Computed values

Calculations on Nd3Th (space group Pm-3m) with r2SCAN+rVV10 yield a volume of 33.8 Å3/atom. With r2SCAN+rVV10, we obtain for Bi₂CdTe₄ (space group R3̄m) an E_form of -0.32 eV per atom. With r2SCAN+rVV10, we obtain for Cs2HgGe (space group Cmcm) an E_form of -0.28 eV per atom. Calculations on GeTe2 (space group P-3m1) with r2SCAN, from the Fermi surface yield an average plasma frequency (r2SCAN) of 8.15 eV. Calculations on the (110) face of Ir₂Pt₆BeSi₃ (space group Cmmm) with r2SCAN yield a surface energy of 1.97 J/m^2. With optB86b-vdW, we obtain for Y₂SnTe₇ (space group Cmmm) a volume of 30.9 Å3/atom. With r2SCAN+rVV10, we obtain for MgSn₂S₄ (space group Fd3̄m) an incompressibility of 60 GPa. With Meep, on r2SCAN with the gap of HSE06, we obtain for SnIBr (space group Pnma) an ER of the wire-grid polarizer (WGP) at 248 nm of 38.5 dB and a TM transmittance of the wire-grid polarizer at 248 nm of 42 %. With r2SCAN+rVV10, we obtain for Cs₃AlSb₂ (space group P2₁/c) an E_form of -0.58 eV per atom. With r2SCAN+U, we obtain for FeGaAl2O6 (space group R3) (temperature: 300, grain: 20) (remark: without scattering by spins) a largest eigenvalue of κ_lat (r2SCAN+U, phonon BTE, T = 300 K) of 16.43 W m-1 K-1, a κ_l,avg (300 K, isotopically pure, BTE, r²SCAN+U) of 15.64 W m-1 K-1, an a-axis lattice thermal conductivity κ_lat at 300 K (r2SCAN+U, phonon BTE) of 15.13 W m-1 K-1, a lattice thermal conductivity along the b axis at 300 K (BTE, r2SCAN+U) of 15.13 W m-1 K-1 and a r²SCAN+U Boltzmann transport lattice thermal conductivity κ_lat along [001] at 300 K of 16.43 W m-1 K-1. Calculations on ZrSe₂S (space group P2₁/m) with r2SCAN+rVV10 yield an incompressibility of 41 GPa. With r2SCAN+U, we obtain for Ba₃Mo₂O₈ (space group C2/c) (remark: the magnetic order is undecided) a net magnetic moment μ of 0.15 Bohr magnetons per atom. Measurements on Fe3Al2Si3O12 (Ia-3d) find a density of 4.318 g/cm³ (garnet, 298 K). Calculations on almandine (Fe₃Al₂Si₃O₁₂) with r2SCAN+U yield a crystallographic density D_x of 4.31 g/cm^3 and a decomposition energy (negative if stable) of -2 meV/atom. With r2SCAN+rVV10, we obtain for HgBe₃Te₄ (space group I4̄2m) a net magnetic moment μ of 0.00 Bohr magnetons per atom. With r2SCAN, of the electrons alone, at long wavelengths, we obtain for lithium strontium orthophosphate (LiSrPO₄) (space group P6₃) an optical birefringence of 0.002 and a refractive index of 1.614. With r2SCAN+U, we obtain for VMoO₅F (space group P31m) a crystallographic density D_x of 3.47 g/cm^3 and a decomposition energy (negative if stable) of 41 meV/atom. Calculations on Hg₂GeSe₄ (space group P4̄2m) with r2SCAN yield an ion-clamped dielectric constant (r²SCAN) of 8.80. Calculations on Tl₂Ni₂(SO₄)₃ langbeinite with r2SCAN+U (remark: the magnetic order is undecided) yield a net magnetic moment μ of 0.00 Bohr magnetons per atom. Calculations on the (010) face of SbAs₃O₆ (space group P2₁) with r2SCAN yield a surface energy of 0.06 J/m^2. Calculations on disodium tetrachloromercurate (Na₂HgCl₄) (space group Cmmm) with r2SCAN+rVV10 yield an E_form of -1.58 eV per atom. Calculations on Tm₅As₂S₄ (space group P2/m) (wavelength: 1064, thickness: 10) with r2SCAN yield a smallest principal plasma frequency ħω_p of 2.63 eV, an ω_p,mid/ω_p,max (principal values) of 0.91, an optical transmission window width above the lowest-energy plasmon of 0.79 eV, a 1064 nm reflectivity of 33 %, a plasmonic quality factor −ε_1/ε_2 at 1064 nm of 0.00 and a CIELAB lightness of 59. With r2SCAN, we obtain for beta1-NiZn (space group P4/mmm) (spin-orbit: if heavy) a ρ_ph(300 K) along the most conductive axis of 2.51 micro-ohm cm, an electrical resistivity anisotropy ratio (max/min) of 1.97, a r2SCAN Ziman electron-phonon resistivity at 77 K, SOC-corrected where applicable of 0.58 micro-ohm cm, a phonon-limited TCR at 300 K (r2SCAN, including any SOC correction) of 0.362 % per K, a r2SCAN Drude scattering time τ of electrons at 300 K, including any SOC correction of 31.4 fs and a r2SCAN plasma energy including any spin-orbit correction of 6.47 eV. Calculations on ZnIn3N4 (space group P-43m) with r2SCAN+rVV10 yield an incompressibility of 141 GPa. Calculations on Hf₂NbCu (space group P4/mmm) with r2SCAN yield an E_form of -0.01 eV per atom.